r2SCAN+D3(BJ)-ATM run on calcium lanthanum zirconium oxide (CaLa2ZrO6) (P2_1/c), (010) facet, 12.0 Å thick film finished: calculated energy band gap = 3.82 eV
SevenNet-l3i5 (machine-learned potential) run on Sr3CaAu2O4Cl2 (Pm) finished: formation energy = -2.12 eV/atom
SCAN run on calcium scandium antimonide (CaScSb) (P4/nmm), neutral xenon at an interstitial site, 24-atom host supercell finished: density of states within about 0.4 eV of the Fermi energy = 0.796 states/eV per atom
rVV10 run on hafnium tantalum selenide (Hf3Ta2Se10) (C2/m), two-dimensional structure, number of layers: 2 finished: density of states within about 0.2 eV of the Fermi energy = 0.371 states/eV per atom